Relaxed structures from a DFT study of interstitial He at the C core of the basal 90° Shockley partial in SiC (P63mc)

They can include metastable forms and reference structures, such as a clean host or a free molecule. Learned potentials proposed many of the starting structures, and made any amorphous part.

The defect in the dipole's cell (C448HeSi448), relaxed in r2SCAN:
897
Lattice="19.5304 -20.1947 -1.4829 17.7455 20.1947 1.5496 0 0 12.3107" pbc="T T T"
C 7.014 -2.973 -0.106
Si 5.33 -2.267 -0.072
C 19.105 -17.973 -0.009
Si 20.907 -17.354 0.002
C 20.99 -15.459 0.013
C 15.69 -15.422 -0.003
Si 17.465 -14.802 0.007
Si 22.786 -14.841 0.021
C 17.5 -12.908 0.022
C 22.82 -12.932 0.035
Si 15.738 -12.273 0.019
Si 21.046 -12.293 0.032
Si 26.395 -12.317 0.048
C 10.431 -10.408 0.019
C 15.735 -10.393 0.031
C 21.054 -10.396 0.044
Si 13.962 -9.773 0.028
Si 19.273 -9.763 0.041
C 8.647 -7.952 -0.005
C 13.937 -7.893 0.039
Si 10.417 -7.348 0.023
Si 15.695 -7.257 0.048
C 10.41 -5.499 0.037
C 31.805 -5.317 0.034
Si 6.933 -4.852 -0.041
Si 28.175 -4.576 0.039
C 33.724 -2.813 0.01
C 28.166 -2.602 0.006
Si 31.958 -2.149 -0.011
C 26.401 -10.399 0.054
Si 24.621 -9.752 0.053
C 19.25 -7.866 0.054
C 24.615 -7.834 0.065
C 29.97 -7.824 0.053
Si 21.022 -7.234 0.063
Si 26.397 -7.18 0.067
C 15.644 -5.374 0.066
C 20.968 -5.342 0.08
C 26.381 -5.258 0.081
Si 12.144 -4.82 0.057
Si 17.394 -4.729 0.075
Si 22.737 -4.696 0.091
C 12.107 -2.943 0.09
C 17.286 -2.837 0.094
C 22.622 -2.802 0.119
Si 10.352 -2.416 0.102
Si 15.495 -2.22 0.092
Si 20.796 -2.19 0.108
Si 26.224 -2.076 0.132
C 15.301 -0.333 0.104
C 20.584 -0.306 0.126
Si 13.499 0.286 0.12
Si 18.78 0.321 0.108
Si 24.051 0.368 0.191
C 25.843 -0.221 0.3
C 10.002 -0.586 0.361
C 8.494 -0.544 1.017
C 29.617 -0.194 1.31
Si 7.899 -2.374 1.407
Si 31.406 0.388 1.436
Si 18.245 -17.335 1.529
C 18.331 -15.443 1.544
Si 14.835 -14.774 1.538
Si 7.766 -7.355 1.528
C 7.78 -5.506 1.502
C 4.411 -2.902 1.468
C 30.991 -2.759 1.54
Si 2.697 -2.236 1.489
Si 34.658 -2.187 1.542
Si 29.203 -2.05 1.506
C 2.968 -0.344 1.503
C 34.871 -0.293 1.507
Si 4.825 0.232 1.523
Si 36.675 0.33 1.53
C 4.991 2.148 1.507
C 31.586 2.277 1.508
Si 6.861 2.764 1.471
Si 33.359 2.884 1.527
Si 28.169 3.024 1.529
C 6.852 4.669 1.508
C 28.182 4.872 1.543
Si 29.951 5.455 1.544
C 8.647 7.228 1.549
C 12.21 9.785 1.548
Si 10.431 10.441 1.543
C 15.795 12.308 1.535
C 21.097 12.278 1.541
Si 17.579 12.927 1.536
Si 22.869 12.881 1.539
Si 12.238 12.975 1.532
C 17.634 14.819 1.52
C 22.905 14.758 1.52
Si 19.423 15.443 1.519
Si 14.09 15.484 1.514
C 19.539 17.341 1.502
Si 17.8 17.99 1.499
Si 20.114 -14.818 1.552
C 25.495 -12.952 1.579
C 14.858 -12.89 1.554
C 20.154 -12.918 1.567
Si 13.093 -12.265 1.552
Si 18.385 -12.285 1.564
Si 23.718 -12.303 1.576
C 13.086 -10.397 1.564
C 18.389 -10.395 1.576
C 23.727 -10.395 1.588
Si 11.311 -9.794 1.562
Si 16.614 -9.763 1.573
Si 21.944 -9.76 1.586
Si 27.293 -9.748 1.596
C 11.296 -7.928 1.569
C 16.587 -7.874 1.586
C 21.928 -7.855 1.6
C 27.294 -7.82 1.603
Si 13.05 -7.288 1.581
Si 18.352 -7.244 1.595
Si 23.706 -7.213 1.606
Si 29.077 -7.171 1.592
C 13.015 -5.415 1.601
C 18.295 -5.356 1.613
C 23.664 -5.314 1.624
C 29.088 -5.236 1.58
Si 9.537 -4.904 1.576
Si 14.754 -4.751 1.609
Si 20.055 -4.716 1.623
Si 30.918 -4.659 1.57
Si 25.444 -4.647 1.63
C 9.56 -3.077 1.611
C 14.667 -2.86 1.633
C 19.938 -2.823 1.644
Si 12.892 -2.259 1.634
Si 18.132 -2.203 1.638
C 17.934 -0.317 1.65
C 10.585 2.119 1.588
C 15.953 2.204 1.625
C 21.256 2.227 1.637
C 26.434 2.391 1.637
Si 12.356 2.798 1.603
Si 17.715 2.838 1.623
Si 22.993 2.876 1.64
C 12.269 4.695 1.584
C 17.626 4.726 1.601
C 22.928 4.76 1.607
Si 8.655 5.302 1.552
Si 14.045 5.345 1.587
Si 19.389 5.364 1.601
Si 24.669 5.432 1.595
C 14.005 7.249 1.571
C 19.345 7.255 1.58
C 24.647 7.302 1.576
C 29.957 7.325 1.56
Si 12.217 7.876 1.561
Si 17.565 7.879 1.575
Si 22.873 7.892 1.578
Si 28.183 7.928 1.561
C 17.551 9.769 1.558
C 22.857 9.763 1.562
Si 15.777 10.407 1.551
Si 21.089 10.392 1.558
Si 26.398 10.382 1.56
C 25.351 -2.747 1.668
Si 23.488 -2.159 1.664
C 12.708 -0.368 1.671
C 23.223 -0.281 1.715
Si 10.927 0.221 1.728
Si 16.127 0.31 1.651
Si 21.424 0.336 1.672
He 6.76 0.626 1.673
Si 26.625 0.545 1.883
Si 8.385 0.213 2.825
Si 28.831 0.551 2.813
C 6.965 -3.031 2.924
Si 6.918 -4.878 3.017
Si 5.264 -2.357 3.038
C 32.231 -0.262 2.988
Si 2.051 0.308 3.013
Si 34.029 0.349 3.039
C 7.886 2.127 2.979
C 2.245 2.2 3.019
C 29.01 2.398 3.047
Si 4.073 2.803 3.022
C 4.139 4.707 3.038
Si 5.944 5.323 3.042
C 16.88 17.357 3.037
C 19.102 -17.975 3.068
Si 20.903 -17.354 3.075
C 20.989 -15.459 3.088
C 15.691 -15.423 3.074
Si 17.465 -14.803 3.084
Si 22.783 -14.838 3.092
C 17.501 -12.909 3.1
C 22.819 -12.93 3.11
Si 15.738 -12.274 3.096
Si 21.045 -12.293 3.109
Si 26.394 -12.318 3.124
C 10.429 -10.407 3.097
C 15.736 -10.394 3.109
C 21.054 -10.396 3.121
C 26.401 -10.399 3.131
Si 13.962 -9.772 3.106
Si 19.274 -9.763 3.119
Si 24.62 -9.753 3.13
C 8.644 -7.943 3.078
C 13.939 -7.893 3.118
C 19.25 -7.866 3.132
C 24.615 -7.835 3.143
C 29.97 -7.824 3.131
Si 10.411 -7.33 3.108
Si 15.695 -7.256 3.127
Si 21.022 -7.234 3.141
Si 26.397 -7.18 3.145
C 10.395 -5.471 3.126
C 15.644 -5.372 3.146
C 31.806 -5.317 3.112
Si 12.125 -4.792 3.135
Si 28.176 -4.576 3.117
C 33.725 -2.813 3.085
C 28.166 -2.602 3.083
Si 10.298 -2.319 3.147
Si 31.959 -2.149 3.066
C 34.205 2.239 3.064
Si 9.65 2.78 3.107
Si 30.768 2.946 3.053
C 9.582 4.681 3.1
C 14.952 4.716 3.135
C 20.284 4.736 3.145
C 25.551 4.833 3.135
C 30.814 4.82 3.079
Si 11.359 5.331 3.117
Si 16.723 5.355 3.135
Si 22.038 5.38 3.142
Si 27.305 5.47 3.092
C 11.33 7.242 3.102
C 16.679 7.253 3.116
C 22.001 7.265 3.12
C 27.299 7.331 3.099
Si 9.541 7.871 3.09
Si 14.894 7.877 3.11
Si 20.224 7.88 3.117
Si 25.523 7.915 3.111
C 9.54 9.792 3.083
C 14.884 9.775 3.093
C 20.207 9.762 3.099
C 25.513 9.776 3.103
Si 13.106 10.42 3.087
Si 18.437 10.399 3.094
Si 23.738 10.383 3.098
C 13.122 12.33 3.073
C 18.45 12.293 3.077
C 23.737 12.254 3.082
Si 14.914 12.943 3.072
Si 20.227 12.907 3.077
C 14.966 14.839 3.056
C 20.275 14.793 3.059
Si 22.054 15.4 3.051
Si 16.767 15.46 3.055
C 20.968 -5.342 3.159
C 26.381 -5.258 3.159
Si 17.393 -4.728 3.155
Si 22.738 -4.696 3.169
C 12.062 -2.901 3.165
C 17.283 -2.835 3.176
C 22.623 -2.802 3.198
Si 15.489 -2.217 3.177
Si 20.796 -2.189 3.187
Si 26.224 -2.076 3.21
C 5.614 -0.531 3.229
C 15.281 -0.33 3.203
C 20.583 -0.306 3.206
Si 13.467 0.288 3.23
Si 18.78 0.322 3.19
C 13.268 2.181 3.167
C 18.615 2.214 3.168
C 23.872 2.259 3.186
Si 15.04 2.824 3.161
Si 20.366 2.85 3.17
Si 25.574 2.971 3.174
C 10.089 -0.426 3.252
Si 24.051 0.368 3.269
C 25.843 -0.221 3.378
C 7.157 -0.521 3.997
C 29.618 -0.194 4.387
Si 7.688 -2.354 4.471
Si 31.408 0.387 4.513
C 4.949 2.145 4.548
Si 6.828 2.734 4.503
C 17.989 19.883 4.55
Si 18.246 -17.336 4.608
C 23.664 -15.483 4.628
C 18.332 -15.444 4.622
Si 14.836 -14.774 4.615
Si 20.115 -14.818 4.629
C 14.858 -12.89 4.632
C 20.154 -12.918 4.644
Si 13.092 -12.265 4.629
Si 18.386 -12.285 4.642
C 13.086 -10.397 4.64
Si 11.311 -9.793 4.637
C 11.296 -7.927 4.641
Si 7.762 -7.34 4.61
C 7.76 -5.48 4.587
Si 9.498 -4.832 4.639
Si 30.918 -4.66 4.648
C 4.379 -2.942 4.581
C 30.992 -2.759 4.617
Si 2.67 -2.243 4.569
Si 34.656 -2.188 4.62
Si 29.204 -2.05 4.584
C 2.841 -0.343 4.562
C 34.867 -0.294 4.585
Si 4.632 0.251 4.59
Si 36.668 0.328 4.607
C 31.587 2.276 4.585
Si 33.361 2.882 4.604
Si 28.169 3.024 4.606
C 6.838 4.658 4.563
C 28.182 4.872 4.621
Si 8.643 5.291 4.626
Si 29.951 5.455 4.621
C 8.643 7.222 4.627
C 29.956 7.325 4.638
Si 12.214 7.873 4.644
Si 28.182 7.928 4.639
C 12.21 9.783 4.629
C 17.55 9.767 4.635
C 22.857 9.764 4.64
Si 10.431 10.44 4.622
Si 15.776 10.406 4.63
Si 21.087 10.388 4.636
Si 26.398 10.387 4.64
C 15.793 12.307 4.614
C 21.091 12.272 4.619
Si 17.576 12.924 4.613
Si 22.862 12.873 4.617
Si 12.238 12.975 4.61
C 22.888 14.744 4.599
C 17.63 14.815 4.597
Si 19.418 15.434 4.596
Si 14.09 15.484 4.591
C 19.53 17.33 4.576
Si 17.792 17.987 4.572
C 25.494 -12.955 4.654
Si 23.717 -12.304 4.652
C 18.389 -10.396 4.654
C 23.727 -10.396 4.665
Si 16.614 -9.763 4.651
Si 21.944 -9.76 4.664
Si 27.292 -9.75 4.673
C 16.588 -7.874 4.664
C 21.928 -7.855 4.677
C 27.294 -7.821 4.68
Si 13.049 -7.283 4.654
Si 18.352 -7.244 4.673
Si 23.706 -7.214 4.684
Si 29.077 -7.171 4.669
C 13.009 -5.406 4.671
C 18.295 -5.356 4.691
C 23.665 -5.314 4.702
C 29.088 -5.236 4.658
Si 14.746 -4.745 4.685
Si 20.054 -4.716 4.701
Si 25.444 -4.648 4.708
C 9.454 -2.935 4.664
C 14.644 -2.852 4.709
C 19.937 -2.823 4.723
C 25.352 -2.748 4.745
Si 12.857 -2.246 4.715
Si 18.13 -2.202 4.717
Si 23.489 -2.159 4.742
C 17.932 -0.316 4.731
Si 16.122 0.312 4.736
Si 21.425 0.337 4.75
C 10.544 2.128 4.696
C 15.952 2.204 4.706
C 21.257 2.228 4.714
C 26.434 2.391 4.715
Si 12.333 2.787 4.702
Si 17.713 2.838 4.703
Si 22.994 2.876 4.718
C 12.259 4.687 4.666
C 17.625 4.726 4.68
C 22.928 4.76 4.685
Si 14.038 5.34 4.67
Si 19.388 5.363 4.679
Si 24.669 5.432 4.672
C 14.002 7.246 4.65
C 19.345 7.255 4.658
C 24.647 7.302 4.654
Si 17.564 7.877 4.653
Si 22.873 7.892 4.656
C 12.578 -0.364 4.787
C 23.224 -0.281 4.793
Si 10.707 0.23 4.846
Si 26.626 0.545 4.96
Si 7.168 0.213 5.816
Si 28.832 0.551 5.89
C 19.102 -17.974 6.149
Si 6.898 -4.862 6.115
C 6.933 -3.001 6.061
Si 5.247 -2.286 6.115
Si 31.959 -2.149 6.144
C 5.411 -0.387 6.132
C 32.231 -0.262 6.067
Si 2.019 0.31 6.104
Si 34.028 0.348 6.119
C 7.649 2.086 6.052
C 2.237 2.201 6.096
C 34.205 2.238 6.143
C 29.011 2.397 6.124
Si 4.06 2.813 6.091
Si 30.769 2.946 6.131
Si 5.94 5.319 6.111
Si 14.914 12.943 6.15
C 14.965 14.838 6.134
C 20.262 14.782 6.141
Si 22.039 15.378 6.145
Si 16.765 15.459 6.134
C 16.878 17.357 6.115
Si 20.902 -17.352 6.157
C 20.989 -15.458 6.168
C 15.692 -15.423 6.152
Si 17.467 -14.803 6.163
Si 22.783 -14.837 6.173
C 17.501 -12.909 6.177
C 22.82 -12.93 6.189
Si 15.738 -12.273 6.174
Si 21.046 -12.293 6.187
Si 26.392 -12.321 6.202
C 10.428 -10.407 6.172
C 15.735 -10.393 6.186
C 21.054 -10.396 6.199
C 26.4 -10.402 6.209
Si 13.962 -9.771 6.181
Si 19.274 -9.763 6.196
Si 24.62 -9.754 6.208
C 8.643 -7.941 6.153
C 13.937 -7.891 6.191
C 19.251 -7.866 6.21
C 24.615 -7.836 6.22
C 29.97 -7.825 6.209
Si 10.406 -7.324 6.168
Si 15.694 -7.255 6.203
Si 21.023 -7.234 6.218
Si 26.397 -7.18 6.222
C 10.385 -5.459 6.172
C 15.641 -5.37 6.22
C 20.969 -5.342 6.236
C 26.381 -5.259 6.236
C 31.805 -5.317 6.19
Si 12.121 -4.795 6.207
Si 17.39 -4.727 6.231
Si 22.738 -4.696 6.246
Si 28.176 -4.576 6.195
C 12.047 -2.91 6.235
C 33.725 -2.813 6.164
C 28.167 -2.602 6.161
Si 10.275 -2.355 6.247
C 13.261 2.177 6.249
C 18.616 2.214 6.245
Si 9.537 2.678 6.192
Si 15.034 2.821 6.24
Si 20.366 2.85 6.248
C 9.528 4.619 6.181
C 14.948 4.712 6.214
C 20.284 4.736 6.223
C 25.551 4.833 6.213
C 30.815 4.82 6.156
Si 11.327 5.296 6.195
Si 16.72 5.353 6.214
Si 22.038 5.38 6.22
Si 27.305 5.47 6.17
C 11.315 7.221 6.18
C 16.678 7.251 6.194
C 22 7.265 6.198
C 27.298 7.331 6.176
Si 9.535 7.866 6.168
Si 14.891 7.874 6.188
Si 20.223 7.879 6.195
Si 25.523 7.916 6.188
C 9.538 9.788 6.16
C 14.883 9.772 6.172
C 20.206 9.76 6.178
C 25.512 9.776 6.18
Si 13.106 10.419 6.166
Si 18.435 10.396 6.172
Si 23.738 10.384 6.177
C 13.122 12.329 6.152
C 18.446 12.288 6.156
C 23.736 12.257 6.161
Si 20.22 12.9 6.156
C 17.276 -2.834 6.251
C 22.623 -2.802 6.275
Si 15.478 -2.215 6.25
Si 20.797 -2.189 6.265
Si 26.225 -2.076 6.288
C 15.257 -0.33 6.275
C 20.584 -0.305 6.283
Si 13.426 0.284 6.307
Si 18.78 0.322 6.267
Si 24.052 0.368 6.346
C 23.873 2.259 6.263
Si 25.575 2.971 6.251
C 9.833 -0.526 6.491
C 25.845 -0.221 6.455
C 8.233 -0.561 7.113
Si 7.852 -2.391 7.549
C 29.619 -0.194 7.465
C 2.853 -0.329 7.649
Si 4.653 0.29 7.648
Si 31.408 0.387 7.592
C 4.917 2.178 7.639
Si 6.763 2.766 7.603
C 17.967 19.884 7.64
Si 18.248 -17.336 7.69
C 23.661 -15.477 7.715
C 18.333 -15.444 7.701
Si 14.835 -14.773 7.693
Si 20.117 -14.819 7.71
C 25.493 -12.95 7.736
C 14.858 -12.89 7.709
C 20.155 -12.919 7.723
Si 13.092 -12.264 7.706
Si 18.386 -12.285 7.72
Si 23.716 -12.303 7.733
C 13.085 -10.396 7.716
C 18.389 -10.396 7.732
C 23.726 -10.396 7.744
Si 11.31 -9.791 7.71
Si 16.614 -9.763 7.728
Si 21.944 -9.76 7.742
C 11.293 -7.924 7.709
C 16.587 -7.873 7.74
Si 7.761 -7.346 7.688
Si 13.048 -7.286 7.728
Si 18.352 -7.244 7.75
Si 29.076 -7.172 7.747
C 7.766 -5.489 7.664
C 13.008 -5.411 7.743
C 29.088 -5.236 7.735
Si 9.526 -4.893 7.726
Si 30.918 -4.66 7.726
C 4.387 -2.902 7.656
C 30.992 -2.758 7.695
Si 2.671 -2.227 7.654
Si 34.654 -2.187 7.701
Si 29.204 -2.05 7.662
C 34.863 -0.293 7.669
Si 36.662 0.329 7.696
C 31.587 2.276 7.663
Si 33.362 2.882 7.683
Si 28.169 3.024 7.684
C 6.82 4.673 7.654
C 12.244 4.674 7.742
C 28.182 4.872 7.698
Si 8.63 5.282 7.707
Si 14.029 5.333 7.745
Si 24.67 5.432 7.75
Si 29.951 5.456 7.699
C 8.64 7.216 7.705
C 13.997 7.24 7.727
C 19.344 7.255 7.737
C 24.647 7.302 7.731
C 29.956 7.326 7.715
Si 12.208 7.864 7.718
Si 17.563 7.877 7.731
Si 22.873 7.892 7.733
Si 28.182 7.929 7.716
C 12.207 9.778 7.705
C 17.549 9.766 7.714
C 22.856 9.764 7.718
Si 10.43 10.438 7.699
Si 15.775 10.405 7.708
Si 21.086 10.388 7.714
Si 26.397 10.388 7.716
C 15.792 12.306 7.692
C 21.089 12.27 7.698
Si 17.575 12.924 7.692
Si 22.861 12.87 7.7
Si 12.237 12.975 7.688
C 22.883 14.736 7.686
C 17.627 14.816 7.677
Si 19.414 15.436 7.678
Si 14.09 15.484 7.67
C 19.521 17.333 7.664
Si 17.784 17.987 7.656
Si 27.291 -9.751 7.751
C 21.928 -7.855 7.755
C 27.294 -7.822 7.758
Si 23.706 -7.214 7.762
C 18.294 -5.356 7.766
C 23.665 -5.314 7.78
Si 14.745 -4.747 7.759
Si 20.054 -4.716 7.777
Si 25.444 -4.648 7.786
C 9.534 -3.058 7.767
C 14.64 -2.854 7.782
C 19.936 -2.823 7.799
C 25.352 -2.748 7.823
Si 12.85 -2.254 7.788
Si 18.128 -2.202 7.791
Si 23.489 -2.159 7.819
C 17.928 -0.316 7.803
Si 16.115 0.31 7.805
Si 21.427 0.337 7.826
C 10.511 2.093 7.768
C 15.951 2.203 7.781
C 21.258 2.228 7.791
C 26.434 2.391 7.793
Si 12.31 2.772 7.771
Si 17.713 2.837 7.779
Si 22.994 2.876 7.795
C 17.625 4.725 7.757
C 22.928 4.76 7.762
Si 19.388 5.363 7.757
C 12.557 -0.372 7.862
C 23.225 -0.28 7.87
Si 10.675 0.197 7.958
Si 26.626 0.545 8.038
Si 7.452 0.209 8.869
Si 28.831 0.551 8.968
C 6.995 -2.976 9.126
C 5.586 -0.369 9.108
C 32.231 -0.262 9.147
C 7.682 2.103 9.117
C 19.106 -17.973 9.232
Si 20.908 -17.354 9.243
C 15.691 -15.422 9.23
Si 17.466 -14.802 9.24
C 10.43 -10.407 9.248
C 8.644 -7.947 9.23
Si 6.922 -4.851 9.19
C 33.724 -2.812 9.244
C 28.166 -2.602 9.239
Si 5.309 -2.264 9.162
Si 31.959 -2.149 9.223
Si 2.037 0.314 9.187
Si 34.028 0.349 9.202
C 2.236 2.206 9.183
C 34.206 2.239 9.223
C 29.01 2.398 9.202
Si 4.053 2.822 9.183
Si 30.769 2.947 9.208
C 30.815 4.82 9.233
Si 5.935 5.328 9.199
Si 27.305 5.47 9.247
Si 9.535 7.864 9.245
C 9.538 9.788 9.237
C 14.883 9.771 9.248
Si 13.105 10.417 9.241
Si 18.436 10.398 9.25
C 13.122 12.328 9.229
C 18.449 12.292 9.234
C 23.736 12.253 9.24
Si 14.913 12.943 9.227
Si 20.224 12.906 9.234
C 14.964 14.838 9.213
C 20.268 14.792 9.22
Si 22.045 15.402 9.219
Si 16.764 15.46 9.214
C 16.876 17.357 9.199
C 20.991 -15.459 9.251
Si 22.786 -14.84 9.259
C 17.501 -12.908 9.255
C 22.82 -12.932 9.271
Si 15.738 -12.273 9.251
Si 21.046 -12.293 9.266
Si 26.393 -12.319 9.282
C 15.735 -10.394 9.263
C 21.054 -10.397 9.277
C 26.401 -10.401 9.287
Si 13.962 -9.773 9.258
Si 19.274 -9.763 9.274
Si 24.62 -9.753 9.286
C 13.937 -7.894 9.267
C 19.25 -7.866 9.287
C 24.615 -7.835 9.298
C 29.97 -7.825 9.286
Si 10.414 -7.344 9.253
Si 15.694 -7.256 9.279
Si 21.022 -7.234 9.296
Si 26.397 -7.18 9.3
C 10.402 -5.494 9.263
C 15.641 -5.372 9.295
C 20.968 -5.342 9.313
C 26.381 -5.258 9.314
C 31.805 -5.317 9.268
Si 12.132 -4.811 9.289
Si 17.391 -4.728 9.306
Si 22.738 -4.696 9.324
Si 28.176 -4.576 9.272
C 12.077 -2.927 9.323
C 17.278 -2.835 9.325
Si 10.312 -2.399 9.337
Si 15.481 -2.217 9.323
Si 20.797 -2.189 9.341
C 15.261 -0.332 9.345
Si 18.783 0.322 9.339
C 13.257 2.172 9.316
C 18.618 2.214 9.32
C 23.873 2.259 9.341
Si 9.55 2.69 9.269
Si 15.032 2.819 9.312
Si 20.367 2.85 9.324
Si 25.574 2.971 9.329
C 9.534 4.625 9.261
C 14.945 4.711 9.289
C 20.285 4.736 9.3
C 25.551 4.833 9.29
Si 11.328 5.297 9.273
Si 16.719 5.353 9.29
Si 22.038 5.38 9.297
C 11.315 7.221 9.258
C 16.676 7.25 9.272
C 22.001 7.265 9.275
C 27.299 7.331 9.253
Si 14.89 7.873 9.264
Si 20.224 7.879 9.273
Si 25.523 7.915 9.265
C 20.206 9.762 9.256
C 25.513 9.776 9.257
Si 23.738 10.382 9.255
C 22.623 -2.802 9.352
Si 26.225 -2.076 9.365
C 20.586 -0.306 9.358
Si 13.431 0.279 9.374
Si 24.052 0.368 9.424
C 25.845 -0.221 9.533
C 9.895 -0.565 9.608
C 8.317 -0.558 10.273
C 29.617 -0.194 10.543
Si 7.888 -2.389 10.642
C 7.774 -5.49 10.741
C 4.425 -2.886 10.713
Si 2.701 -2.224 10.722
Si 29.203 -2.05 10.739
C 2.928 -0.329 10.707
C 34.872 -0.293 10.75
Si 4.764 0.28 10.687
Si 31.406 0.388 10.67
C 4.949 2.171 10.712
C 31.586 2.277 10.741
Si 6.789 2.762 10.683
C 6.83 4.672 10.733
Si 14.09 15.484 10.748
C 19.527 17.338 10.745
Si 17.789 17.99 10.738
C 17.979 19.886 10.724
Si 18.245 -17.333 10.766
C 18.331 -15.442 10.779
Si 14.835 -14.774 10.77
Si 20.115 -14.817 10.788
C 25.496 -12.955 10.816
C 14.858 -12.89 10.787
C 20.154 -12.918 10.801
Si 13.093 -12.266 10.784
Si 18.385 -12.285 10.797
Si 23.718 -12.304 10.812
C 13.088 -10.399 10.795
C 18.389 -10.395 10.809
C 23.728 -10.396 10.822
Si 11.312 -9.798 10.79
Si 16.613 -9.763 10.806
Si 21.944 -9.76 10.82
Si 27.292 -9.749 10.829
C 11.298 -7.935 10.793
C 16.586 -7.874 10.818
C 21.928 -7.855 10.833
C 27.294 -7.82 10.836
Si 7.763 -7.348 10.764
Si 13.052 -7.293 10.808
Si 18.351 -7.244 10.827
Si 23.706 -7.213 10.839
Si 29.077 -7.171 10.824
C 13.017 -5.421 10.824
C 18.294 -5.356 10.844
C 29.088 -5.236 10.813
Si 9.538 -4.91 10.808
Si 14.752 -4.751 10.838
Si 30.918 -4.659 10.803
C 30.991 -2.759 10.773
Si 34.657 -2.186 10.78
Si 36.676 0.33 10.778
C 10.531 2.086 10.84
Si 12.323 2.774 10.844
Si 33.36 2.884 10.76
Si 28.169 3.024 10.761
C 12.251 4.676 10.818
C 17.626 4.726 10.833
C 22.928 4.76 10.84
C 28.182 4.872 10.776
Si 8.637 5.288 10.785
Si 14.033 5.335 10.822
Si 19.389 5.364 10.833
Si 24.669 5.432 10.827
Si 29.951 5.456 10.776
C 8.643 7.22 10.783
C 13.999 7.242 10.805
C 19.345 7.255 10.814
C 24.647 7.302 10.808
C 29.956 7.326 10.792
Si 12.211 7.867 10.795
Si 17.564 7.878 10.808
Si 22.873 7.892 10.811
Si 28.183 7.929 10.793
C 12.208 9.78 10.781
C 17.551 9.768 10.791
C 22.857 9.763 10.796
Si 10.43 10.439 10.775
Si 15.776 10.407 10.784
Si 21.088 10.391 10.792
Si 26.397 10.385 10.794
C 15.794 12.308 10.769
C 21.095 12.277 10.775
Si 17.577 12.926 10.769
Si 22.867 12.88 10.774
Si 12.238 12.975 10.765
C 17.63 14.818 10.756
C 22.898 14.755 10.757
Si 19.418 15.442 10.756
C 23.664 -5.314 10.857
Si 20.054 -4.717 10.854
Si 25.444 -4.648 10.863
C 9.559 -3.08 10.854
C 14.659 -2.859 10.861
C 19.938 -2.824 10.875
C 25.351 -2.748 10.9
Si 12.878 -2.261 10.869
Si 18.131 -2.203 10.866
Si 23.489 -2.159 10.897
C 12.605 -0.375 10.939
C 17.938 -0.318 10.875
C 23.224 -0.281 10.948
Si 16.132 0.31 10.872
Si 21.425 0.336 10.904
C 15.957 2.203 10.852
C 21.257 2.227 10.869
C 26.434 2.391 10.871
Si 17.716 2.838 10.853
Si 22.994 2.875 10.873
Si 10.74 0.181 11.045
Si 26.625 0.545 11.116
Si 7.555 0.206 11.953
Si 28.83 0.551 12.046
C 5.646 -0.38 12.198
C 32.229 -0.262 12.223
C 7.72 2.107 12.197
Si 2.097 0.308 12.26
Si 34.026 0.35 12.276
C 2.259 2.199 12.264
C 34.204 2.24 12.299
C 29.01 2.398 12.28
Si 9.585 2.704 12.34
Si 4.086 2.797 12.273
Si 30.768 2.947 12.286
C 9.548 4.636 12.336
C 4.144 4.702 12.281
C 30.814 4.82 12.311
Si 5.946 5.319 12.281
Si 11.34 5.307 12.35
Si 27.305 5.47 12.325
C 11.32 7.228 12.336
C 16.68 7.253 12.348
C 27.299 7.332 12.331
Si 9.538 7.87 12.321
Si 14.894 7.876 12.34
Si 20.224 7.88 12.35
Si 25.523 7.914 12.343
C 9.54 9.791 12.315
C 14.884 9.774 12.325
C 20.207 9.763 12.333
C 25.512 9.774 12.334
Si 13.106 10.42 12.318
Si 18.438 10.4 12.327
Si 23.738 10.383 12.332
C 13.123 12.33 12.306
C 18.453 12.295 12.311
C 23.737 12.255 12.315
Si 14.915 12.944 12.305
Si 20.229 12.912 12.311
C 14.966 14.839 12.29
C 20.28 14.799 12.295
Si 22.061 15.414 12.289
Si 16.766 15.461 12.291
C 16.879 17.359 12.277
C 13.282 2.179 12.386
C 18.615 2.214 12.399
C 23.872 2.259 12.419
Si 15.046 2.826 12.386
Si 20.366 2.849 12.402
Si 25.574 2.971 12.407
C 14.954 4.716 12.365
C 20.284 4.735 12.377
C 25.551 4.834 12.368
Si 16.724 5.356 12.366
Si 22.038 5.38 12.375
C 22 7.265 12.353
C 18.016 19.885 13.799
